In3PtIr2Mg3 (P-62m, No. 189) by DFT (r2SCAN) => formation enthalpy -0.42 eV/atom
Ru2LiKO8 (C2/m, No. 12) by DFT (r2SCAN) => local magnetic moment on Ru 0.39 Bohr magnetons
Pd2LaSrGe4 (Amm2, No. 38) by DFT (r2SCAN) => ε″ (interband, 0.5 eV) 53, ε″ (interband, 0.75 eV) 33, ε″ (interband, 1 eV) 22, ε″ (interband, 1.25 eV) 15, ε″ (interband, 1.5 eV) 14, ε″ (interband, 2 eV) 13
Bi4ZrHf (P2/m, No. 10) by r2SCAN+rVV10 => ε′(633 nm) -4.1, imaginary part of the dielectric function at 633 nm 33